ZrO$_2$:Er (6.25 cat%) in the monoclinic P21/c phase with compensating V_O on 1.56% of sites, σ = 0, single SQS configuration, Zr$_{30}$Er$_2$O$_{63}$; r2SCAN+rVV10; density 5.966 g/cm³; effective polar phonon frequency 346 cm-1